At the GGA-PBEsol level, rhombohedral SnV in R-3m shows a volume per atom of 18 Å3/atom. At the GGA-PBEsol level, cubic CrMoV₂ in F-43m shows a volume per atom of 13 Å3/atom.